Calculated properties

PBEsol predicts that wz-AlN:Zn,V with 33.3% Zn and 16.7% V as percentages of all cation sites (0 GPa, one Al$_{24}$Zn$_{16}$V$_{8}$N$_{48}$ quasirandom supercell, lowest of the unconstrained ferroelectric switching paths found, 48 formula units) (remark: not checked against measurements) has a ferroelectric switching barrier of 45.8 meV per formula unit. r2SCAN+rVV10 predicts that a tetragonal PbTiO$_{3}$(001) thin film (space group P4mm) with platinum (001) top and bottom electrodes shorted together (17 cation planes thick, ending in PbO, at -3% biaxial strain, fcc Pt strained to fit the film, abrupt single-domain model, at the interface that the polarization points away from) (remark: not checked against measurements) has an interfacial O–Pt contact density (O in the film, Pt in the electrode) of 7.1 per nm², a shortest distance from a film oxygen atom to an electrode platinum atom of 1.96 Å, an interatomic distance averaged over O(film)···Pt(electrode) contacts of 1.96 Å, an interfacial Pb–Pt contact density (Pb in the film, Pt in the electrode) of 7.1 per nm², a shortest distance from a film lead atom to an electrode platinum atom of 2.85 Å and an interatomic distance averaged over Pb(film)···Pt(electrode) contacts of 2.85 Å.